Calculated properties

With r2SCAN+rVV10, we obtain for the point defect Ga_Mo in molybdenite (molybdenum(IV) sulfide) [No. 194] (substituted fraction x = 1/8) a substitutional energy of 4.87 eV.